{"compound": "trigonal Mo3NbS2Se6", "space_group": "P3m1", "method": "r2SCAN+D3(BJ)", "unit-cell edge length a [Å]": 3.305, "lattice parameter c [Å]": 25.57, "density [g/cc]": 6.308, "mean distance to the closest neighbouring atom [Å]": 2.503}
{"compound": "cubic F6GaY", "space_group": "Fm-3m", "method": "HSE06", "unit-cell edge length a [Å]": 8.121, "density [g/cc]": 3.381, "mean distance to the closest neighbouring atom [Å]": 1.926}
{"compound": "Al2B4N3P3", "space_group": "C222", "method": "r2SCAN", "unit-cell edge length a [Å]": 4.504, "unit cell dimension b [Å]": 13.43, "lattice parameter c [Å]": 4.056, "density [g/cc]": 3.143, "mean distance to the closest neighbouring atom [Å]": 1.767}
{"compound": "tetragonal AlAsInP", "space_group": "P-4m2", "method": "r2SCAN", "unit-cell edge length a [Å]": 4.086, "lattice parameter c [Å]": 11.59, "density [g/cc]": 4.251, "mean distance to the closest neighbouring atom [Å]": 2.464}
{"compound": "CaMg3H4N4", "space_group": "P2", "method": "PBEsol", "unit-cell edge length a [Å]": 4.769, "unit cell dimension b [Å]": 4.530, "lattice parameter c [Å]": 5.785, "density [g/cc]": 2.302, "mean distance to the closest neighbouring atom [Å]": 1.429, "∠(a, c) of the conventional cell [°]": 92.87}
{"compound": "tetragonal Al6Co3NiTi2", "space_group": "I4mm", "system": "at 1.5 GPa", "method": "r2SCAN", "unit-cell edge length a [Å]": 3.964, "lattice parameter c [Å]": 19.54, "density [g/cc]": 5.336, "mean distance to the closest neighbouring atom [Å]": 2.504, "minimum first-shell distance around Co [Å]": 2.436, "distance from cobalt to the furthest atom in its first coordination sphere [Å]": 2.458}
{"compound": "rhombohedral Sb", "space_group": "R-3m", "method": "r2SCAN", "unit-cell edge length a [Å]": 4.340, "lattice parameter c [Å]": 11.62, "density [g/cc]": 6.399, "mean distance to the closest neighbouring atom [Å]": 2.922, "minimum first-shell distance around Sb [Å]": 2.922, "distance from antimony to the furthest atom in its first coordination sphere [Å]": 2.922, "experiment": "a = 4.307, c = 11.273 Å (A7, 299 K), density 6.7 g/cm³ (antimony, A7 (arsenic type))"}
{"compound": "cubic AlMoTaTi", "space_group": "F-43m", "method": "r2SCAN", "unit-cell edge length a [Å]": 6.391, "density [g/cc]": 8.951, "mean distance to the closest neighbouring atom [Å]": 2.767}